Calculated properties

formula; system; method; O-H bond length in the transition state (breaking bond) [angstrom]; ν‡ (magnitude of the imaginary frequency, fixed slab) [cm⁻¹]; net Bader charge on the adsorbate in the activated complex [e]; zero-point energy correction to the forward activation energy [eV]
dissociation of adsorbed H2O into adsorbed OH and H on CH2CHCH2-precovered Ir(211) (1.8 CH2CHCH2 per nm²); supercell area of 1.09 nm²; rev-vdW-DF2; 1.38; 1078; -0.19; -0.18
CCOH* → CCO* + H* on η2-CuAl(001) (Al/Cu-terminated, axis convention b < c < a); -; rev-vdW-DF2; 1.43; 1303; -2.53; -0.20